Q: What does GGA-PBEsol give for fluorite-type nickel disilicide?
A: The DOS near E_F (about ±0.2 eV) is 0.298 states/eV per atom and the average electron speed at the Fermi level is 6.618 10⁵ m/s.

Q: What does GGA-PBEsol give for Al2 Ni1 Ti1 (Pmc21) (+3% biaxial strain in the (100) plane)?
A: The DOS near E_F (about ±0.2 eV) is 0.821 states/eV per atom, the energy difference ΔE with respect to the unstrained lattice is 15.21 meV/atom and the direction-averaged in-plane stress σ_ip (positive for tension) is 5.860 GPa.

Task: estimate the optB88-vdW result for GeSb2S4 (R-3m).
Answer: calculated bandgap 0.0 eV

Task: estimate the LDA result for Ag1 Bi1 Hg1 S3 (Cc).
Answer: volume per atom 22 Å³ per atom